DFT results

Formula & Theory & Result \\
\hline
adsorbed N$_2$H$_4$ on Ni(111) & rev-vdW-DF2 & shortest bond from adsorbate N to surface Ni 2.02 Å; N-H bond length within the adsorbate 1.03 Å; N-N bond length within the adsorbate 1.47 Å \\
SiCl2OCH(CH2N(CH3)2)(CH3) adsorbed on Ni-terminated δ-Ni2Si(100) (axes b < a < c) & rev-vdW-DF2 & shortest bond from adsorbate N to surface Ni 2.06 Å; shortest bond from adsorbate Si to surface Ni 2.21 Å; shortest bond from adsorbate Cl to surface Ni 2.33 Å; C-C bond length within the adsorbate 1.52 Å; longest C-N bond length within the adsorbate 1.50 Å; C-O bond length within the adsorbate 1.42 Å \\